Compound & Theory & Result \\
\hline
trigonal La2O2S(0001)/cubic Si(111) interface, coincidence cell 3 & r²SCAN+rVV10 & shortest distance across 1.69 Å \\
P4/mmm MnIr(101) on Pmmn Cu3Sn(100) & r²SCAN+rVV10 & work of separation 3.62 J/m²; shortest distance across 2.64 Å; contact potential 0.134 eV \\